Calculated properties

With r2SCAN, we obtain for CoPd₄Ni₂Cu intermetallic (space group P4mm, No. 99) (under biaxial strain of +2% in the (001) plane, other dimensions fixed) (remark: doubtful: the k-mesh, or the interpolation on it, may be too coarse) a net magnetization of 0.62 μB per atom.
With TM, we obtain for the lanthanum iron oxide LaFe₃O₄ (space group Pm-3n, No. 223) (in the unit cell of LaAg₃O₄) a net magnetization of 1.38 μB per atom.
Calculations on Mn2FeNi3 (space group P4/mmm) with PBEsol+SOC yield a net magnetization of 1.08 μB per atom.
Calculations on Cr₂Al intermetallic (space group P-3m1, No. 164) (two-up, one-down spin sequence) with HSE06 yield a net magnetization of 0.00 μB per atom.
Calculations on CePt₂Zn₃ intermetallic (space group P6/mmm, No. 191) (biaxial ε_∥ = -1%, (0001) plane) with TASK yield a net magnetization of 0.16 μB per atom.
Calculations on the cadmium molybdenum fluoride CdMoF₆ (space group R-3, No. 148) (in the unit cell of MgMoF₆) with HSE06 yield a net magnetization of 0.25 μB per atom.
Calculations on Co₆BGe₂ (space group P-62m, No. 189) with vdW-DF-cx yield a net magnetization of 0.57 μB per atom.
With r2SCAN, we obtain for CrAg₂Se₂F (space group Pmmn, No. 59) (ferromagnetic configuration) a net magnetization of 0.50 μB per atom.
With LDA, we obtain for Mn₄CuAl₅ intermetallic (space group P4/mmm, No. 123) a net magnetization of 0.84 μB per atom.
With SCAN, we obtain for Au2CoSn (space group F-43m) a net magnetization of 0.50 μB per atom.
Calculations on Mn₅Fe₂Ni₇ intermetallic (space group P4/mmm, No. 123) (biaxial ε_∥ = +1.2%, (001) plane) with PBEsol yield a net magnetization of 2.01 μB per atom.
Calculations on the gadolinium gold germanide GdAuGe (space group P6₃/mmc, No. 194) with PBEsol yield a net magnetization of 2.34 μB per atom.